Computed values

With PBEsol, we obtain for Ir$_{4}$CuAuZn$_{6}$ [C2/m, no. 12] (remark: doubtful: it relaxed to a cell whose proportions differ from the given one's by over 8%) a density of states within about 0.4 eV of the Fermi energy of 0.251 states/eV per atom, a G$_{H}$ of 76.78 GPa, an aggregate Young's modulus Y (VRH) of 204.3 GPa, a highest Γ-point phonon frequency of the simulation cell of 251.9 cm-1, an energy of mixing ΔE$_{mix}$ (reference states: Ir$_{2}$AuZn$_{3}$ and Ir$_{2}$CuZn$_{3}$, both in space group Cmmm) of 3.679 meV per atom and a Voigt-Reuss-Hill Poisson ratio ν$_{VRH}$ of 0.331. Calculations on $\mathrm{Sn_{In}}$ in Ag$_{5}$ZnIn [P4/mmm, no. 123] (site fraction 1/4) with BEEF-vdW yield a density of states within about 0.4 eV of the Fermi energy of 0.342 states/eV per atom. With r²SCAN+SOC, we obtain for neutral $\mathrm{Fe_{Pt}}$ (next to 10 Fe and 2 Mn) in MnFe$_{8}$Pt$_{3}$ [Cmmm, no. 65] (24-atom simulation cell) (remark: not the ground state) a density of states within about 0.4 eV of the Fermi energy of 0.771 states/eV per atom, a cell spin magnetic moment of 58.05 μ_B, a largest local magnetic moment (spin contribution) of 3.610 μ_B and a maximum absolute local orbital moment of 0.076 μ_B. Calculations on SrAuAs [P-6m2] with HSE06 yield a density of states within about 0.4 eV of the Fermi energy of 0.145 states/eV per atom. Calculations on $\mathrm{Ti_{Sc}}$ (site 1 of 3) in Sc$_{5}$ZrRh$_{4}$ [P4/mmm, no. 123] (site fraction 1/20) with r2SCAN yield a density of states within about 0.4 eV of the Fermi energy of 0.676 states/eV per atom. Calculations on Ni3ZnC [Pm-3m] with r²SCAN+rVV10 yield a density of states within about 0.4 eV of the Fermi energy of 0.680 states/eV per atom. Calculations on $\mathrm{Bi_{Mg}}$ in MgCuSnS$_{4}$ [Imma, no. 74] (site fraction 1/4) with LDA yield a density of states within about 0.4 eV of the Fermi energy of 0.516 states/eV per atom. With r²SCAN+rVV10, we obtain for ZnNiGaO$_{4}$ [Imma, no. 74] a density of states within about 0.4 eV of the Fermi energy of 0.174 states/eV per atom, a degree of spin polarisation around E$_{F}$ of 99.88 % and a largest local magnetic moment (spin contribution) of 0.913 μ_B. With r2SCAN, we obtain for Li substituting for Rh in Ti2Rh [I4/mmm] (1 in 9) a density of states within about 0.4 eV of the Fermi energy of 0.609 states/eV per atom. With HSEsol, we obtain for $\mathrm{Ni_{Au}}$ in Pd$_{2}$Au$_{2}$Bi [P4/mbm, no. 127] (site fraction 1/12) a density of states within about 0.4 eV of the Fermi energy of 0.353 states/eV per atom and a degree of spin polarisation around E$_{F}$ of -1.18 %. With LDA, we obtain for MoVS$_{2}$Se$_{2}$ [Pm, no. 6] a density of states within about 0.4 eV of the Fermi energy of 0.348 states/eV per atom, a degree of spin polarisation around E$_{F}$ of -5.11 % and a largest local magnetic moment (spin contribution) of 0.689 μ_B. Calculations on $\mathrm{Cl_{F}}$ (next to 1 Co) in BiCo$_{2}$F$_{9}$ [P321, no. 150] (site fraction 1/27) with r²SCAN+rVV10 (remark: not the ground state; doubtful: the cells may differ in a second way, such as a distortion that only some of them made, so their differences needn't come from the stated change) yield a density of states within about 0.4 eV of the Fermi energy of 0.070 states/eV per atom and a degree of spin polarisation around E$_{F}$ of -76.74 %. With r2SCAN, we obtain for $\mathrm{Sr_{K}}$ (8-fold site) in K$_{3}$ZnF$_{6}$ [I4/m, no. 87] (site fraction 1/9) a density of states within about 0.4 eV of the Fermi energy of 0.510 states/eV per atom. With r2SCAN, we obtain for neutral $\mathrm{Li_{i}}$ in TiSi$_{3}$TaC$_{5}$ [P3m1, no. 156] (40-atom simulation cell) a density of states within about 0.4 eV of the Fermi energy of 0.182 states/eV per atom. Calculations on CaAgCu2Ni2 [Imm2] with TM yield a density of states within about 0.4 eV of the Fermi energy of 0.750 states/eV per atom. Calculations on Cd substituting for In (site 2 of 3) in MgLa2Zn3In4 [C222] (1 in 12) with r2SCAN yield a density of states within about 0.4 eV of the Fermi energy of 0.341 states/eV per atom. Calculations on WMo$_{3}$S$_{2}$Te$_{6}$ [Pm, no. 6] with LDA yield a density of states within about 0.4 eV of the Fermi energy of 0.366 states/eV per atom. With HSEsol, we obtain for $\mathrm{Cl_{S}}$ (4-fold site) in SnS [Amm2, no. 38] (site fraction 1/12) a density of states within about 0.4 eV of the Fermi energy of 0.134 states/eV per atom. With r²SCAN+D3(BJ), we obtain for $\mathrm{Bi_{Mo}}$ (next to 6 S) in NbMo$_{3}$S$_{7}$Se [Pm, no. 6] (site fraction 1/6) a density of states within about 0.4 eV of the Fermi energy of 0.187 states/eV per atom. With r2SCAN, we obtain for Ta$_{2}$RhC [R$\bar{3}$m, no. 166] a density of states within about 0.4 eV of the Fermi energy of 0.503 states/eV per atom. With LDA, we obtain for ScZr5N6 [C2/m] a density of states within about 0.4 eV of the Fermi energy of 0.306 states/eV per atom. With r²SCAN+D3(BJ)-ATM+SOC, we obtain for TaTi$_{2}$Sn$_{2}$Se$_{10}$ [P3m1, no. 156] a density of states within about 0.4 eV of the Fermi energy of 0.295 states/eV per atom. Calculations on vanadium on the Ti site in TiNb$_{2}$Mo$_{5}$ [I4/mmm, no. 139] (site fraction 1/4) with r2SCAN yield a density of states within about 0.4 eV of the Fermi energy of 0.712 states/eV per atom. Calculations on $\mathrm{S_{Se}}$ (6-fold site) in Sc$_{6}$ZrSe$_{8}$ [I4/mmm, no. 139] (site fraction 1/16) with LDA yield a density of states within about 0.4 eV of the Fermi energy of 0.489 states/eV per atom. With r2SCAN, we obtain for neutral $\mathrm{Va_{Ti}}$ (site 2 of 3) in Ti$_{5}$In$_{2}$ [C2/m, no. 12] (28-atom simulation cell) a density of states within about 0.4 eV of the Fermi energy of 1.114 states/eV per atom. With r2SCAN, we obtain for Al substituting for Ga in W3Ga [Pm-3n] (1 in 8) a density of states within about 0.4 eV of the Fermi energy of 0.361 states/eV per atom. With HSE06, we obtain for In3PAs2 [P-3m1] a density of states within about 0.4 eV of the Fermi energy of 0.390 states/eV per atom. With MS1, we obtain for $\mathrm{B_{C}}$ (next to 2 Hf and 4 Ta) in HfTa$_{4}$C$_{5}$ [I4/m, no. 87] (site fraction 1/15) a density of states within about 0.4 eV of the Fermi energy of 0.287 states/eV per atom. With LDA, we obtain for $\mathrm{Ge_{Sn}}$ in Mg$_{6}$GaSn [P4/mmm, no. 123] (site fraction 1/8) a density of states within about 0.4 eV of the Fermi energy of 0.343 states/eV per atom. With PBEsol, we obtain for Ni$_{4}$Cu$_{2}$Ag [Amm2, no. 38] a density of states within about 0.4 eV of the Fermi energy of 1.125 states/eV per atom, a degree of spin polarisation around E$_{F}$ of -47.13 %, a largest local magnetic moment (spin contribution) of 0.508 μ_B and an energy of mixing ΔE$_{mix}$ (reference states: Ni$_{4}$Cu$_{3}$ and Ni$_{4}$Ag$_{3}$, both in space group I4/mmm) of 30.73 meV per atom. With r2SCAN, we obtain for neutral $\mathrm{Va_{Co}}$ in ScHfCo$_{4}$ [F$\bar{4}$3m, no. 216] (24-atom simulation cell) a density of states within about 0.4 eV of the Fermi energy of 0.825 states/eV per atom, a degree of spin polarisation around E$_{F}$ of -35.22 %, a cell spin magnetic moment of 15.04 μ_B and a largest local magnetic moment (spin contribution) of 1.393 μ_B. Calculations on neutral $\mathrm{Va_{Sn}}$ (site 2 of 2) in Pd$_{3}$Ni$_{3}$Ag$_{2}$Sn$_{4}$ [P2/m, no. 10] (24-atom simulation cell) with HISS yield a density of states within about 0.4 eV of the Fermi energy of 0.325 states/eV per atom.